Formula	Symmetry	Case	Theory	Atomic volume [A^3/atom]
Ge1 Mo1 Si3 Ti3	Pmm2	-	r2SCAN+rVV10	14.7
O2 Sc2 Te1	I4/mmm	ε_[001] = +2%, uniaxial	DFT (PBEsol)	16.1
Pb₃Ge₇ (lead germanide)	Cm	-	DFT (PBE)	29.0
RbYCdN2	P222	-	PET-OMAD-S (machine-learned potential)	24.0